Computed values

| Compound | Case | Theory | Remark | Most stable defect charge state at the valence-band edge of 4H-SiC [e] | Stable charge q for a Fermi energy at the 4H-SiC conduction-band edge [e] |
|---|---|---|---|---|---|
| Si-site C complexed with F in the vicinity of the interface between SiO2 and basal-plane 4H-SiC | depth 0.8 Å in the 4H-SiC, SiO2 on Si-face (0001), interface 1 | DFT-r2SCAN | one site in one model; shallow levels aren't counted | 1 | 0.00 |